DFT results

the reaction CH2CO* → CHCO* + H* on Mo(110) by optB88-vdW//rev-vdW-DF2 (remark: the same calculation in rev-vdW-DF2 missed its lab check) => activation barrier from the adsorbed reactant 0.67 eV, energy of the transition state relative to the gas-phase reactant -2.13 eV